DFT results

As measured, Al2S3 (wurtzite) has a band gap of 4.1 eV (298 K). We ran HSE06+D3 on the aluminum sulfide Al2S3 (#164) and found that its calculated band gap is 1.79 eV.
When CaScO(BO3) (#62) is calculated with GW (G0W0 from r2SCAN), the calculated band gap is 7.44 eV.
When the calcium tin hydride Ca3SnH2 (#63) is calculated with DFT-HSE06, the calculated band gap is 0.55 eV.
When Cu2SnSeS2 (Cmc21) is calculated with DFT-HSE06, the calculated band gap is 0.81 eV.
When intermetallic La3Au3Bi4 (#220) is calculated with DFT-r2SCAN, the calculated band gap is 0.56 eV.
When In2TeSe4 (#87) is calculated with DFT-HSE06, the calculated band gap is 2.05 eV.
When the yttrium tin nitride Y4SnN3 (#194) is calculated with DFT-HSE06, the calculated band gap is 0.00 eV.
We ran DFT-HSE06 on TlBi25O39 (P1) and found that its calculated band gap is 3.26 eV.